Compound & Symmetry & System & Method & Remark & Result \\
\hline
Ru2RhAl4 & R-3m & - & hybrid DFT (HSE06) & - & density of states within about 0.2 eV of the Fermi energy 0.240 states/eV per atom; GH 75.39 GPa; Hill-averaged Young's modulus 198.1 GPa; elastic tensor component C11 300.6 GPa; elastic tensor component C12 126.0 GPa; elastic tensor component C13 109.4 GPa \\
A15 Zr3Au & Pm-3n & - & DFT-PBEsol & - & density of states within about 0.2 eV of the Fermi energy 1.073 states/eV per atom \\
LuPt2Al2 & P4/nmm & +1% uniaxial strain along [110] & SG4 & - & density of states within about 0.2 eV of the Fermi energy 0.454 states/eV per atom; energy difference ΔE with respect to the unstrained lattice 0.814 meV per atom; stress along the uniaxial loading direction (positive for tension) 1.530 GPa \\
Ni3CuIn2 & P3m1 & - & DFT-PBEsol & - & density of states within about 0.2 eV of the Fermi energy 0.943 states/eV per atom \\
Cu7Ag2 & P-31m & - & r2SCAN+SOC & doubtful & density of states within about 0.2 eV of the Fermi energy 0.252 states/eV per atom \\
TiAl8 & I4/mmm & - & optB86b-vdW & - & density of states within about 0.2 eV of the Fermi energy 0.565 states/eV per atom \\
Ti2ZrSe2Te4 & P3m1 & +0.8% biaxial strain in the (0001) plane & r2SCAN+SOC & - & density of states within about 0.2 eV of the Fermi energy 0.523 states/eV per atom \\
Ir2Ni4In2C & P4/mmm & - & DFT-PBEsol & - & density of states within about 0.2 eV of the Fermi energy 0.397 states/eV per atom \\
TaRh3 & P63/mmc & - & DFT (LDA) & - & density of states within about 0.2 eV of the Fermi energy 0.666 states/eV per atom \\
Fe3In & P63/mmc & spins parallel & DFT (r2SCAN) & - & density of states within about 0.2 eV of the Fermi energy 0.504 states/eV per atom; spin polarisation near the Fermi level -35.90 %; maximum site-projected spin moment 2.733 μB \\
GaAlNBi & P3m1 & - & LAK & - & density of states within about 0.2 eV of the Fermi energy 0.247 states/eV per atom \\
Ti4InN2S & P-6m2 & +2.4% biaxial strain in the (11-20) plane, other dimensions held & DFT-PBEsol & - & density of states within about 0.2 eV of the Fermi energy 0.546 states/eV per atom; energy difference ΔE with respect to the unstrained lattice 17.90 meV per atom; avg. in-plane stress (+ = tension) 8.644 GPa \\
Sr2Rh4CuSb3 & P-4m2 & - & vdW-DF-C09 & - & density of states within about 0.2 eV of the Fermi energy 0.718 states/eV per atom \\
TiMoPtSi3 & Amm2 & - & DFT (r2SCAN) & - & density of states within about 0.2 eV of the Fermi energy 0.504 states/eV per atom \\
Mn4Se3S & P-43m & on the lattice of Mg4Se3S & DFT-PBEsol & - & density of states within about 0.2 eV of the Fermi energy 0.368 states/eV per atom; spin polarisation near the Fermi level -61.88 %; GH 14.36 GPa; Hill-averaged Young's modulus 38.37 GPa; elastic tensor component C11 51.01 GPa; elastic tensor component C12 32.97 GPa \\
Nb4AgAlC2 & P-6m2 & - & BLYP & - & density of states within about 0.2 eV of the Fermi energy 0.478 states/eV per atom \\
La2Ni3 & Cmce & +1% uniaxial strain along [001] & DFT (LDA) & - & density of states within about 0.2 eV of the Fermi energy 0.834 states/eV per atom; energy difference ΔE with respect to the unstrained lattice 0.257 meV per atom; stress along the uniaxial loading direction (positive for tension) 0.464 GPa \\
Sc5HfAu4 & P4/mmm & - & vdW-DF-cx & - & density of states within about 0.2 eV of the Fermi energy 0.847 states/eV per atom \\
YWF6 & Fm-3m & - & DFT (r2SCAN) & - & density of states within about 0.2 eV of the Fermi energy 1.712 states/eV per atom; elastic tensor component C11 238.0 GPa; elastic tensor component C12 21.52 GPa; elastic tensor component C44 -0.46 GPa \\
RuIr8 & I4/mmm & -1.5% uniaxial strain along [100] & DFT (r2SCAN) & - & density of states within about 0.2 eV of the Fermi energy 0.799 states/eV per atom; energy difference ΔE with respect to the unstrained lattice 6.470 meV per atom; stress along the uniaxial loading direction (positive for tension) -9.907 GPa \\
LiScTiCoCu2Al3 & Pm & - & DFT (LDA) & - & density of states within about 0.2 eV of the Fermi energy 0.683 states/eV per atom \\
NbW2Ge2Si4 & Fmm2 & -1.5% uniaxial strain along [010] & hybrid DFT (HSE06) & - & density of states within about 0.2 eV of the Fermi energy 0.238 states/eV per atom \\
Cu4AgGa & Cmmm & - & r2SCAN+rVV10 & - & density of states within about 0.2 eV of the Fermi energy 0.283 states/eV per atom \\
HfRh6Sn & P4/mmm & - & mBEEF & - & density of states within about 0.2 eV of the Fermi energy 0.675 states/eV per atom \\